Simulation summary

The (100) surface of HfPtNiZn in I-4m2 (4.0 Å film) was studied in HSEsol, where its density of states within about 0.2 eV of the Fermi level equals 0.349 states/eV per atom.

IrZn8 in I4/mmm, #139 was studied in r2SCAN meta-GGA, where its density of states within about 0.2 eV of the Fermi level equals 0.275 states/eV per atom.

Within r2SCAN+SOC, Y3AsS2(11-20) surface in P-3m1, #164 (7.9 Å film) is found to have a density of states within about 0.2 eV of the Fermi level of 0.517 states/eV per atom.

SrZnGa(100) surface in Imm2, #44 (6.9 Å film) was studied in r2SCAN meta-GGA, where its density of states within about 0.2 eV of the Fermi level equals 0.664 states/eV per atom.

A (001) film of Co2PtNi2 (about 8 Å thick ({110} on the underlying tetragonal axes)) was studied in r2SCAN meta-GGA, where its density of states within about 0.2 eV of the Fermi level equals 0.930 states/eV per atom, its spin polarisation near the Fermi level equals -69.57 % and its largest spin moment on one atom equals 2.135 μB.

Pb2HfRuO6(100) surface in I4/m, #87 (11.3 Å film) was studied in DFT (PBEsol), where its density of states within about 0.2 eV of the Fermi level equals 0.263 states/eV per atom, its spin polarisation near the Fermi level equals -75.13 % and its largest spin moment on one atom equals 1.082 μB.

Ca2Pd3(100) surface in P4/mbm, #127 (3.5 Å film) was studied in HSE06 hybrid DFT, where its density of states within about 0.2 eV of the Fermi level equals 0.376 states/eV per atom.

Within r2SCAN+SOC, Pt2Sn3(10-11) surface in R-3c, #167 (11.1 Å film) (remark: doubtful) is found to have a density of states within about 0.2 eV of the Fermi level of 0.510 states/eV per atom.

Sc6ZnBi2(10-10) surface in P-62m, #189 (6.7 Å film) was studied in r2SCAN+D3(BJ)-ATM+SOC, where its density of states within about 0.2 eV of the Fermi level equals 1.213 states/eV per atom.

Within r2SCAN meta-GGA, the (11-20) surface of BaSrCu2Si2 in P-3m1 (6.1 Å film) is found to have a density of states within about 0.2 eV of the Fermi level of 0.629 states/eV per atom.

Ir8In(110) surface in I4/mmm, #139 (11.6 Å film) was studied in DFT-LDA, where its density of states within about 0.2 eV of the Fermi level equals 1.257 states/eV per atom.

V7Mo2(100) surface in C2/m, #12 (17.9 Å film) was studied in DFT (PBEsol), where its density of states within about 0.2 eV of the Fermi level equals 1.337 states/eV per atom.

The (110) surface of Y5GaAl4 in P4/mmm (10.1 Å film) was studied in r2SCAN meta-GGA, where its density of states within about 0.2 eV of the Fermi level equals 0.553 states/eV per atom.

Within HSE06 hybrid DFT, HfNbCN in P3m1, #156 is found to have a density of states within about 0.2 eV of the Fermi level of 0.216 states/eV per atom.

HfTa2Te6 in C2/m, #12 was studied in optPBE-vdW, where its density of states within about 0.2 eV of the Fermi level equals 0.603 states/eV per atom.

Within r2SCAN+SOC, the (100) surface of Hf2Mo3Si4 in P21/c (12.5 Å film) is found to have a density of states within about 0.2 eV of the Fermi level of 0.555 states/eV per atom.